- SrI₂ (strontium diiodide) (R3̄m, rhombohedral), sheet, 2-layer stack: mBEEF hole mass (harmonic mean over directions) 4.505 m_e
- InGa₂Al₂P₃Sb₂ (C2, monoclinic): r2SCAN hole mass (harmonic mean over directions) 0.214 m_e, energy of mixing from In3Al2P3Sb2 and Ga3Al2P3Sb2 in the Imm2 structure 3.607 meV/atom
- Sr₂NbSbO₇ (Cm, monoclinic): SOGGA11 (remark: doubtful) hole mass (harmonic mean over directions) 1.756 m_e
- USb₂O₆ (C2/m, monoclinic): r2SCAN+D3(BJ) hole mass (harmonic mean over directions) 0.944 m_e